Simulation summary

| formula | symmetry | method | remark | electron effective mass [m0] |
|---|---|---|---|---|
| KHfAsCl$_2$ | P$\bar{6}$m2, No. 187 | PBE | doubtful | 1.43 |